Simulation summary

Within r2SCAN, F_O in a-InGaZnO₄ (charge +1, as a fluoride ion, with F bonded to In at 2.14 Å, In at 2.23 Å, Zn at 2.35 Å) (remark: a learned potential made the glass) is found to have a highest harmonic vibrational frequency of the defect atoms (host fixed) of 357 cm-1 and a net atomic charge of that F from Bader analysis of -0.78 e.